When CeN2 (space group C2/c) is calculated with DFT-r2SCAN, the heat of formation is -1.20 eV/atom.
We ran r2SCAN+rVV10 on NaLiGa2Ge2Se8 (space group P-4) and found that its heat of formation is -0.70 eV/atom.
We ran r2SCAN+rVV10 on ZnV2Si21O48 (space group C2) and found that its heat of formation is -2.94 eV/atom.
We ran DFT-PBEsol on Pu4Tc7Ge6 (space group Im-3m) and found that its heat of formation is -0.27 eV/atom.
We ran DFT-r2SCAN on Lu12Zr11PO41N (space group P1) and found that its heat of formation is -3.62 eV/atom.
When Li2GeSe3 (space group Cmc21) is calculated with DFT-r2SCAN, the heat of formation is -0.90 eV/atom.
When Cu2CdGeTe3Se (space group Cm) is calculated with HSE06+D3, the heat of formation is -0.25 eV/atom.
We ran DFT-r2SCAN on GaWN3 (space group Cc) and found that its heat of formation is -0.31 eV/atom.
When Sc5SbSe5 (space group C2/m) is calculated with DFT-r2SCAN, the heat of formation is -1.76 eV/atom.
We ran DFT-r2SCAN on Mo3Sb2O12 (space group Pbcn) and found that its heat of formation is -1.86 eV/atom.
When Pd6HgAl (space group Fm-3m) is calculated with DFT-r2SCAN, the heat of formation is -0.34 eV/atom.
We ran DFT-r2SCAN on Pd2Cu10AuZn3Sb2 (space group I4/mmm) and found that its heat of formation is -0.11 eV/atom.